HSE06 gives ZnTe [F-43m] (+1.12% [110]/[001] shear strain) a calculated smallest direct gap of 2.109 eV, a hole mass (harmonic mean over directions) of 0.233 m_e, an energy relative to the unstrained cell of -0.083 meV/atom and a shear stress of 0.345 GPa. As measured, unstrained ZnTe (cubic, F-43m) has a band gap of 2.26 eV (300 K). As measured, unstrained ZnTe (zincblende, F-43m) has a hole mass of 0.6 m_e.
PET-OMat-S (machine-learned potential) predicts that NaBSe2 [I-42d] has an elastic constant C11 of 108.2 GPa, an elastic constant C12 of 28.31 GPa, an elastic constant C13 of 34.44 GPa, an elastic constant C33 of 54.16 GPa and an elastic constant C44 of 35.50 GPa.
PBEsol gives BaSrSnO4 [Cmcm] an electron effective mass of 0.36 electron masses.
PBEsol gives CoNi5 [P4/mmm] (+1.5% biaxial strain parallel to (001), zero out-of-plane strain) a magnetic moment of 0.8 μB per atom.
rev-vdW-DF2 gives SrI2 [R-3m] a calculated band gap of 3.5 eV.
PET-MAD-S 1.6+D3(BJ) (machine-learned potential) gives Mg2Cd3SSe4 [Imm2] a formation energy of -1.1 eV per atom.
GFN1-xTB (tight binding) predicts that Pb4Se3Te [P2/c] has a volume of 27 Å³ per atom.
PBEsol predicts that TiCr2MnO8 [Cm] has a formation energy of -2.1 eV per atom.
rev-vdW-DF2 gives GaSnBi [I4mm] (biaxial ε_∥ = +0.5%, (100) plane) a density of states within about 0.2 eV of the Fermi level of 0.519 states/eV per atom and a mean Fermi velocity of 10.57 10⁵ m/s.
LDA gives GeTiO4 [C2] (remark: doubtful: it includes the strain energy of another functional's geometry) a formation energy of -2.5 eV per atom.
r²SCAN+rVV10+SOC gives C16H11ClO [P1] (remark: doubtful) an electron effective mass of 5.42 electron masses.
PBEsol gives VNiGe [P-6m2] (remark: doubtful: two programs disagree under PBEsol) an extinction coefficient at 589 nm of 2.592.
MACE-MPA-0 (machine-learned potential) predicts that BeZnSn2As4 [I-42m] has a volume of 24 Å³ per atom.
PBEsol gives scheelite-type LuVO4 (under uniaxial strain of +3% in the [110] direction) a median energy of the optical transitions of 6.485 eV, an energy relative to the unstrained cell of 4.627 meV/atom and a uniaxial stress, positive in tension of 4.513 GPa.
PBEsol predicts that H4Pb2CuO4Br2 [P4mm] (on the lattice of H4Pb2CuO4Cl2) has a reflectance at 589 nm of 17.23 %, a refractive index at 589 nm of 2.419, an extinction coefficient at 589 nm of 0.034, a refractive index at 193 nm of 2.183 and an extinction coefficient at 193 nm of 1.612.
PET-OMat-S (machine-learned potential) gives Co2Hf3Ge4 [C2/m] a volume of 16 Å³ per atom.